First-principles data

We ran PBE+D4 on a Hg3Cd2Se2Te3(010) slab (Cm, #8) (6.9 Å thick) and found that its E_vac − E_VBM is 5.12 eV. We ran PBE+D3(BJ) on a nanosheet of MoW2S5Se (Cm, #8) (1 monolayer) (remark: doubtful) and found that its E_vac − E_VBM is 5.78 eV.